First-principles data

compound	case	method	remark	result
alpha-alumina	substitutional Fe impurity at the Al site, charge -2, spin 3/2, about C3 symmetry, nucleus: Al with 6 O at 1.89 to 1.93 Å, 2.77 Å from the atom with the most spin	DD-PBE0 on HSE06 geometries	-	quadrupole coupling constant C_Q(²⁷Al) 1.41 MHz; Voronoi spin population of the atom 0.001 electrons
an interstitial N2 molecule in amorphous Ga-Zn oxide (Ga:Zn = 2:1)	at a site beside a void where it rests at charge 0 as an N2 molecule, with N bonded to no metal, and N bonded to no metal, Fermi level at the conduction band minimum, against N2 gas	DD-PBE0	a learned potential made the glass; not checked against measurements; without dispersion; one site in one model	E_form, charge state 0 0.51 eV
TiO2 (rutile phase, 8-f.u. supercell, 1 Ti replaced with Ge)	(110) film clamped to the lattice of SnO2, space group P1, the ideal rutile cell's axes a ≤ b, single domain at 0 K and fixed strain	r2SCAN+rVV10 with PBEsol's Born charges and ε∞	this method missed its lab check; for one orientation of the dopants; the cell is polar, so this may be a frozen ferroelectric's response; r2SCAN+rVV10 missed a lab check of how strain shifts anatase's soft mode; undoped rutile TiO2 comes out much too soft	induced out-of-plane polarisation at a field of 1 MV/cm, in the softer sense 6.39 μC/cm2; dielectric energy storage density under 1 MV/cm perpendicular to the film for the softer field sign 3.30 J/cm³
gas-phase dissociative electron attachment e⁻ + GaCl(NEtMe) → GaCl⁻ + NEtMe	-	PBE0-D3(BJ)//ωB97X-D3(BJ)	not checked against measurements	minimum energy thermochemically required for the reaction at 0 K 0.54 eV